Simulation summary

a shorted capacitor of wurtzite ZnO (0001) between Ti-ended TiN(111) electrodes, 8 cation planes thick, rock-salt TiN strained to fit the film, single domain, planes counted from the interface that the polarization points away from by r²SCAN+rVV10 (remark: not checked against measurements; an interface reacted) => DOS at the Fermi level in cation layer 1 0.12 per eV per cation, DOS at the Fermi level in cation layer 2 0.030 per eV per cation, DOS at the Fermi level in cation layer 3 0.013 per eV per cation, DOS at the Fermi level in cation layer 4 0.012 per eV per cation, DOS at the Fermi level in cation layer 5 0.013 per eV per cation, DOS at the Fermi level in cation layer 6 0.013 per eV per cation